Formula  Space group  System  Theory  Remark  Result
B4PAs2Sb  Cm, no. 8  -  RS-DDH  -  calculated largest spacing between adjacent energy levels near the Fermi level 1.318 eV; calculated energy separation between the highest filled and lowest empty states 1.318 eV
TaWMo2P4  P3m1  -  PBEsol  -  V/N 14.5 Å³/atom
HfCo2Ga5  I4/mmm, no. 139  -  r²SCAN  -  enthalpy of formation -0.31 eV per atom
BaIr2Sn2  I4/mmm, no. 139  neutral Sn-site vacancy (VSn), pure-element reservoirs, 25-atom supercell  PET-OMat-S (machine-learned potential)  -  energy of formation 2.20 eV
TiCoGe2  P4/nmm, no. 129  -  r²SCAN  -  a-axis lattice constant 3.704 angstrom; cell parameter along the c axis 8.348 angstrom
CsMnCl3  R3m, no. 160  -  LDA  -  maximum local spin moment 4.299 μ_B
YZr3C2S2  P3m1  (11-20) surface, 3.4 Å film  r²SCAN  -  electronic DOS in a window of about ±0.2 eV centered on the Fermi energy 0.535 states/eV per atom
BaAg2TiF8  P2/m, no. 10  neutral F-site vacancy (VF) (1-fold site), simulation box of 36 atoms  MGGAC  -  total magnetic moment per cell 0.991 μ_B; maximum local spin moment 0.842 μ_B
Hf3Ti2C2N3  R-3m  neutral N vacancy (next to 6 Hf), 40-atom cell  GAM  -  electronic DOS in a window of about ±0.4 eV centered on the Fermi energy 0.314 states/eV per atom
La4Sn2O  I4/mmm  (100) surface, 12.1 Å film  rev-vdW-DF2  -  electronic DOS in a window of about ±0.2 eV centered on the Fermi energy 1.177 states/eV per atom
La5CoAu2  Pbam  -  r²SCAN  -  electronic DOS in a window of about ±0.4 eV centered on the Fermi energy 0.982 states/eV per atom
Cd5HgO6  C2/m  -  r²SCAN  doubtful: the average over energy may be far from the value at the Fermi level itself, and can even change the other way  electronic DOS in a window of about ±0.4 eV centered on the Fermi energy 0.256 states/eV per atom
IrRhIn2  P4/mmm, no. 123  Ni substitutional on Rh (NiRh), 1 of 8 replaced  r²SCAN+SOC  -  electronic DOS in a window of about ±0.4 eV centered on the Fermi energy 0.423 states/eV per atom
K2HF  R-3m, no. 166  -  PBEsol  -  directionally averaged hole effective mass (harmonic mean) 4.054 mₑ; modulus of rigidity (Hill average) 14.32 GPa; isotropic Young's modulus in the Voigt–Reuss–Hill (VRH) scheme 35.39 GPa; elastic stiffness c11 40.90 GPa; elastic stiffness c12 11.98 GPa
NbCoTe2  P3m1, no. 156  neutral Nb-site vacancy (VNb), pure-element reservoirs, 36-atom supercell  PBEsol  doubtful: it includes the strain energy of another functional's geometry  energy of formation 3.17 eV
Sc3InAl2N6  Pmmm, no. 47  neutral Sc on the In site (ScIn), simulation box of 48 atoms  r²SCAN0  -  calculated largest spacing between adjacent energy levels near the Fermi level 2.846 eV; calculated energy separation between the highest filled and lowest empty states 2.846 eV
In3P2As  Pmn21  (100) surface, 6.3 Å film  r²SCAN  -  surface energy 0.71 J m-2
Na3BaSr2AsSb2  Amm2, no. 38  -  HSE06  -  ΔH_mix relative to Na3Ba3AsSb2 (P-62m) and Na3Sr3AsSb2 (P-62m) 1.763 meV atom⁻¹
Mg2Hg4S2TeSe3  P1, no. 1  -  HSE06  -  Se–neighbour distance averaged over the 4 closest atoms 2.642 angstrom
Au4In  I4/m  -  r²SCAN  -  a-axis lattice constant 6.620 angstrom; cell parameter along the c axis 4.151 angstrom; density 16.48 g/cm3; average distance from each atom to its closest neighbor 2.920 angstrom; min. internuclear distance 2.917 angstrom
Au4Cu4In  I4/m, no. 87  -  HISS  -  calculated band-gap energy 0.00 eV
ZnBr2  I-42d, no. 122  Cd substitutional on Zn (CdZn), 1 of 10 replaced  PET-OMat-S+D3(BJ) (machine-learned potential)  -  energy of substitution 0.16 eV
Sc2ZrAl5 (100) surface  I4/mmm, no. 139  slab thickness = 10.2 Å  r²SCAN  -  surface energy 1.40 J m-2
Ge4Si11C  Pm, no. 6  -  MN15-L  -  electronic DOS in a window of about ±0.4 eV centered on the Fermi energy 0.043 states/eV per atom
TaN  P-62m  Cr substituting for Ta (6-fold site), 16.7% Cr  r²SCAN  doubtful: the cells may differ in a second way, such as a distortion that only some of them made, so their differences needn't come from the stated change  electronic DOS in a window of about ±0.4 eV centered on the Fermi energy 0.279 states/eV per atom; spin polarization near the Fermi level 67.88 %; total magnetic moment per cell 1.556 μ_B; maximum local spin moment 2.102 μ_B
Hf2Sn2S5Te3  Cm, no. 8  -  PBEsol  -  electronic DOS in a window of about ±0.4 eV centered on the Fermi energy 0.231 states/eV per atom
CoNi2 (100) surface  C2/c, no. 15  slab thickness = 8.0 Å  r²SCAN  -  average distance from each atom to its closest neighbor 2.409 angstrom; distance between the top and bottom atomic planes of the slab 6.022 angstrom; min. internuclear distance 2.407 angstrom
Cr2Co  I4/mmm  (001) surface, 11.1 Å film  r²SCAN-L  doubtful: it includes the strain energy of another functional's geometry  surface energy 3.44 J m-2
NiAl2  -  (100) surface slab, ~8 Å thick ({100} of the parent tetragonal lattice), outermost Al replaced by Si  optB88-vdW  -  calculated band-gap energy 0.00 eV
Pb2Cd2Sn4TeS7  Cm  -  HSE06  doubtful: it includes the strain energy of another functional's geometry  enthalpy of formation -0.41 eV per atom
TiPt4S3Se7  P3m1, no. 156  neutral Se-site vacancy (VSe) (site 1 of 7), pure-element reservoirs, 45-atom supercell  MACE-MPA-0 (machine-learned potential)  doubtful: it includes the strain energy of another functional's geometry  energy of formation 1.38 eV
SnReS3Se  C2/m  -  r²SCAN+D3(BJ)  -  electronic DOS in a window of about ±0.4 eV centered on the Fermi energy 0.211 states/eV per atom